| Crystal | Symmetry | Functional | Calculated band gap [eV] |
|---|---|---|---|
| cubic PbSi7C8 | F-43m | PBEsol | 1.45 |